Co4Fe4Ge3Si [Cc, #9]; HSE12s (remark: doubtful: the cells may be in different spin or electronic states, so their differences needn't come from the stated change); N(E) within ~0.4 eV of EF: 0.216 states/eV per atom; spin polarization P close to the Fermi level: -1.40 %
PbSnS2 [Amm2]; r²SCAN+rVV10; V/N: 24.7 Å^3/atom
S4SnTe [P2/m, #10], shear strain of +4.5% between the [100] and [010] directions; r²SCAN+D3(BJ); strain energy: 1.375 meV atom⁻¹; τ_shear: 0.409 GPa
CoCu [Pm-3m, #221]; r2SCAN; computed electronic band gap: 0.00 eV
Hg4Mg2PbSe7 [R3m, #160], pressurized to 2 GPa; PET-OMat-S (machine-learned potential); V/N: 29.5 Å^3/atom
C2N3Ti5 [Immm, #71], biaxial ε∥ = -1.5%, (001) plane; HSE06; N(E) within ~0.2 eV of EF: 0.281 states/eV per atom; strain energy: 8.944 meV atom⁻¹; mean in-plane stress σ∥ (positive = tensile): -10.26 GPa
Cd3Hg2STe4 [R3m, #160]; HISS; electron band mass: 0.09 mₑ
Fe6GaGe [P-6m2], -2% biaxial strain in the (0001) plane; r2SCAN; (0001) out-of-plane strain: 1.035 %
Ba2MgO6Se [Fm-3m, #225]; HSE06 (remark: doubtful: it includes the strain energy of another functional's geometry); E_form: -2.11 eV atom⁻¹
AuC2Rb [P4_2/mmc, #131]; PBEsol (remark: doubtful); mh* (harmonic average over directions): 0.677 mₑ
CuGeLa [P-6m2, #187], biaxial ε∥ = -0.75%, (0001) plane; MACE-MPA-0 (machine-learned potential) (remark: without LO-TO splitting); maximum zone-center phonon frequency (no LO-TO splitting): 186 cm^-1
BaPt4Y [F-43m, #216]; MACE-MPA-0 (machine-learned potential); longitudinal sound speed in the polycrystalline material: 3.538 km/s; polycrystalline shear wave velocity: 1.642 km/s; Debye temperature (elastic): 201.4 K
LiNi2 [Imma, #74]; HSE06; E_form: -0.01 eV atom⁻¹
NNiZn [P4/mmm, #123]; vdW-DF3-opt1; V/N: 10.9 Å^3/atom
AgTi [Pm-3m, #221]; PBEsol; volumetric mass density: 7.658 g/cm^3; mean nearest-neighbor separation: 2.799 angstrom; a: 3.232 angstrom; minimum distance from Ag to any other atom: 2.799 angstrom
Al2CoIr2MnTi2 [P-4m2, #115]; PBEsol+DMFT; long-time d-shell moment in the paramagnet (maximum over sites): 0.394 μ_B; instantaneous d-shell moment (maximum over sites): 1.863 μ_B; effective mass enhancement: 1.500
C6H4BrNO3 [P2_1/c, #14], pressurized to 2 GPa; rVV10 (remark: doubtful); mh* (harmonic average over directions): 1.062 mₑ
Hg2MgMn2Te5 [Imm2, #44], keeping the MgCd2Hg2Te5 lattice; r2SCAN; net magnetization: 1.00 μB/atom
Al7Nb2Ni2Ta [Cm, #8]; WC; N(E) within ~0.4 eV of EF: 0.610 states/eV per atom
monoclinic HfO2 [P21/c], +1.5% shear strain between [010] and [001]; r2SCAN; electron band mass: 1.38 mₑ
NaMnSb2 [P4/nmm]; LDA (remark: doubtful: it relaxed to a cell whose proportions differ from the given one's by over 8%); V/N: 23.2 Å^3/atom
B2 RuTi; SCAN; N(E) within ~0.2 eV of EF: 0.209 states/eV per atom; average electron speed at the Fermi level: 7.679 10⁵ m/s
Nb3Ru4Ti [I4/mmm, #139]; HISS; V/N: 15.1 Å^3/atom
La3N3Ni2P2 [I4/mmm, #139]; r2SCAN; E_form: -1.36 eV atom⁻¹